{"formula": "rhombohedral Hf2V3Si", "sg": "R-3m, no. 166", "xc": "DFT-r2SCAN", "mass density [g cm⁻³]": 9.15, "formation energy ΔEcp relative to the most competing phases [meV/atom]": 79, "cohesive energy (E_coh) [eV per atom]": 5.55, "density of states at the Fermi level [per eV per atom]": 1.09}
{"formula": "tetragonal Nb2Ge", "sg": "P4/nmm, no. 129", "xc": "DFT-PBEsol", "mass density [g cm⁻³]": 8.51, "formation energy ΔEcp relative to the most competing phases [meV/atom]": 78, "density of states at the Fermi level [per eV per atom]": 0.55}
{"formula": "rhombohedral NH4CuSO3", "sg": "R-3, no. 148", "xc": "r²SCAN+U", "mass density [g cm⁻³]": 2.73, "observed": "NH4CuSO3 (hexagonal, R-3m): density 2.72 g/cm³ (X-ray density)"}
{"formula": "hexagonal Th5Pb3B", "sg": "P6_3/mcm, no. 193", "xc": "DFT-r2SCAN", "mass density [g cm⁻³]": 11.38, "formation energy ΔEcp relative to the most competing phases [meV/atom]": -23, "cohesive energy (E_coh) [eV per atom]": 5.42, "density of states at the Fermi level [per eV per atom]": 0.78}
{"formula": "Cu2ZnGe5P8", "sg": "P1", "xc": "r²SCAN+rVV10", "mass density [g cm⁻³]": 4.36, "cohesive energy (E_coh) [eV per atom]": 3.84}
{"formula": "hexagonal strontia", "sg": "P6_3/mmc, no. 194", "xc": "r²SCAN+rVV10", "mass density [g cm⁻³]": 5.06, "cohesive energy (E_coh) [eV per atom]": 5.39, "observed": "SrO (Fm-3m): cohesive energy 5.205 eV per atom; SrO (cubic, Fm-3m): density 4.99 g/cm³ (single crystal, 300 K)"}
{"formula": "cubic Sc3NbN4", "sg": "Pm-3m, no. 221", "xc": "DFT-PBEsol", "mass density [g cm⁻³]": 5.46, "formation energy ΔEcp relative to the most competing phases [meV/atom]": 37, "density of states at the Fermi level [per eV per atom]": 0.21}
{"formula": "famatinite In0.25Ga0.75As", "xc": "DFT-r2SCAN", "mass density [g cm⁻³]": 5.38, "formation energy ΔEcp relative to the most competing phases [meV/atom]": 12, "cohesive energy (E_coh) [eV per atom]": 3.23}
{"formula": "monoclinic KBiP2S6", "sg": "P2_1, no. 4", "xc": "DFT-r2SCAN", "mass density [g cm⁻³]": 3.33, "formation energy ΔEcp relative to the most competing phases [meV/atom]": -17, "cohesive energy (E_coh) [eV per atom]": 3.39}
{"formula": "tetragonal ordered Ga0.5Al0.5Sb", "sg": "P-4m2, no. 115", "xc": "DFT-r2SCAN", "mass density [g cm⁻³]": 4.84, "formation energy ΔEcp relative to the most competing phases [meV/atom]": 3, "cohesive energy (E_coh) [eV per atom]": 3.13}
{"formula": "orthorhombic BaOs2Si2", "sg": "Fddd, no. 70", "xc": "DFT-r2SCAN", "mass density [g cm⁻³]": 9.30, "formation energy ΔEcp relative to the most competing phases [meV/atom]": -122, "cohesive energy (E_coh) [eV per atom]": 6.07, "density of states at the Fermi level [per eV per atom]": 0.25}
{"formula": "Na4Tl4Al6Si6O24BrF", "sg": "P23", "xc": "DFT-r2SCAN", "mass density [g cm⁻³]": 3.77, "formation energy ΔEcp relative to the most competing phases [meV/atom]": 25, "cohesive energy (E_coh) [eV per atom]": 5.63}